Calculated properties

Q: What does PET-OMat-S+D3(BJ) (machine-learned potential) give for a neutral Al interstitial in In7AlN8 (P-42m) (32-atom cell, from the pure elements)?
A: The defect formation energy is 2.44 eV.